Computed values

O_i in amorphous InGaZnO4 generated with a cooling rate of 270 K/ps, at a site where it rests at charge 0 as a peroxide ion, with O bonded to In at 2.16 Å, In at 2.19 Å, Zn at 2.37 Å, and O bonded to Zn at 1.96 Å, Zn at 2.06 Å; HSE06 (relaxed in HSE06) (remark: a learned potential made the glass; not checked against measurements, and a related check on crystals missed; one site in one model); (0/-2) thermodynamic transition level above the valence band edge 1.61 eV